{"formula": "MoHf3N2", "sg": "Amm2", "xc": "PBEsol", "ρ [g/cm3]": 12.89, "⟨dNN⟩ [angstrom]": 2.130, "unit-cell parameter a [angstrom]": 3.184, "lattice parameter b [angstrom]": 7.444, "c-axis lattice parameter [angstrom]": 7.171, "⟨dNN⟩ (Mo site, 3-fold coordination) [angstrom]": 2.121}
{"formula": "Pt3Zn3Si2", "sg": "Pmmm", "case": "under 4 GPa pressure", "xc": "PBEsol", "average volume per atom [Å³/atom]": 13.7}